We ran r2SCAN+rVV10 on ZnSnSbP (Cc) and found that its ΔEf is -0.15 eV per atom.